First-principles data

AgNiCo₂ (#11) | EAM (force field) | compression modulus: 143 GPa